Simulation summary

According to HISS, ScHfCo2 (P4/mmm) has a theoretical electronic band gap of 0.00 eV.

At the r2SCAN+D3(BJ)-ATM level, a neutral Br vacancy in Cs2Rb2OBr2 (I4/mmm) (35-atom cell, from the pure elements) (remark: doubtful: it includes the strain energy of another functional's geometry) shows a defect formation energy of 4.56 eV.

According to DFT (PBEsol), SrCrNiP2 (I-4m2) has a unit-cell parameter a of 3.792 Å, a length of lattice vector c of 11.58 Å, a ρ of 5.191 g/cc, an average nearest-neighbor distance of 2.426 Å and a separation of the closest pair of atoms of 2.237 Å.

At the hybrid DFT (HSE06) level, La3Rh2PtSn3(10-10) (P-62m) (12.9 Å film) (remark: doubtful: it includes the strain energy of another functional's geometry) shows a γ_surf of 1.09 J m⁻².

According to DFT (PBEsol), gamma-MoNi3 has a formation energy from the elements of -0.12 eV/atom.

At the DFT (r2SCAN) level, SrMnPdAs2 (I-4m2) shows a formation energy from the elements of -0.85 eV/atom.

At the SG4 level, Ti6CuTe2 (P-62m) shows a mean density of states in a window of roughly ±0.4 eV centred on EF of 0.882 states/eV per atom.

At the hybrid DFT (HSE06) level, Cu2Au7 (P-31m) (remark: doubtful: it includes the strain energy of another functional's geometry) shows a formation energy from the elements of -0.03 eV/atom.